DFT results

LAK with a full core hole on r2SCAN geometries run on amorphous In-Zn-O with In:Zn = 1:1, O atom (neighbours Zn at 1.98 Å (which has 4 O), Zn at 2.00 Å (4 O), Zn at 2.06 Å (4 O), In at 2.17 Å (5 O); 2.73 Å from the defect) at an O vacancy (charge 0; the missing O was bonded to 3 In; nearest metals In at 1.8 Å, In at 1.9 Å, In at 2.7 Å, Zn at 3.0 Å and Zn at 3.3 Å), 1 eV broadening, energy scale calibrated to ZnO's measured peak (remark: not checked against measurements; a learned potential made the glass) finished: σ_peak (O K-edge absorption, 1st of 5 peaks) = 0.92 Mb, oxygen K-edge photoabsorption cross section at peak 2 of 5 = 1.02 Mb, O K-edge XAS peak height (absolute cross section, 3rd of 5 peaks) = 0.68 Mb, O K-edge NEXAFS peak height (absolute cross section, 4th of 5 peaks) = 0.40 Mb, O K-edge NEXAFS peak height (absolute cross section, 5th of 5 peaks) = 0.42 Mb
transition-state theory on rev-vdW-DF2//r2SCAN+rVV10 run on 4H-SiC(0001) with H on all other sites, reaction H(g) + F* → HF(g) (abstraction by a radical) at a surface Si atom, a neighbouring Si bears H, 0.98 nm² cell (remark: r2SCAN+rVV10 missed its lab check on barriers; its electronic state is in doubt) finished: log10 r (r in s⁻¹ per free site), from the gas phase at 1 Torr and 1100 °C = 1.9, log10 r (r in s⁻¹ per free site), from the gas phase at 1 Torr and 1350 °C = 2.5, log10 r (r in s⁻¹ per free site), from the gas phase at 1 Torr and 1600 °C = 3.0